DD-PBE0 on HSE06 geometries gives Ca on Ga's site next to Fe on Ga's site in wurtzite GaN (P63mc) (charge -1, spin 5/2, about Cs symmetry, nucleus: Ga with 4 N at 1.90 to 1.96 Å, 3.21 Å from the atom with the most spin, mean of 2 alike) a ⁶⁹Ga quadrupole coupling constant of -9.83 MHz and a N↑ − N↓ in the atom's Voronoi cell of 0.017 electrons.